{"formula": "alpha-quartz silicon(IV) oxide", "sg": "P3221", "case": "neutral oxygen-site vacancy (V_O)", "xc": "r2SCAN+U", "ΔM_tot per vacancy [μB]": 0.00}